Computed values

According to SevenNet-l3i5 (machine-learned potential), CaLa2SnO (P4/mmm) has a second-order elastic constant C$_{44}$ of 28.80 GPa, a ν (Hill average) of 0.334, a polycrystalline longitudinal sound velocity of 3.803 km/s, a transverse sound velocity v$_{t}$ of the polycrystalline aggregate of 1.898 km/s and a Debye temperature (elastic) of 216.8 K.
At the DFT (PBEsol) level, BeCsBr$_{2}$Cl (Cmc2$_{1}$, no. 36) shows a cell volume per atom of 32.0 Å^3/atom.
According to r2SCAN meta-GGA, ScNaO$_{2}$ (R-3m, no. 166) (at 12 GPa) has a density of electronic states g(E) within roughly 0.2 eV on either side of the Fermi level of 0.702 states/eV per atom and a mean Fermi velocity ⟨v$_{F}$⟩ of 1.917 10⁵ m/s.
At the DFT (PBEsol) level, PbCs$_{2}$Se$_{2}$O$_{8}$ (R-3m, no. 166) shows an orientationally averaged electronic relative permittivity ε$_{r}$,∞ of 3.386, a zero-frequency electronic refractive index (directional average) of 1.840 and an optical anisotropy Δn (n$_{e}$ − n$_{o}$) of -0.084.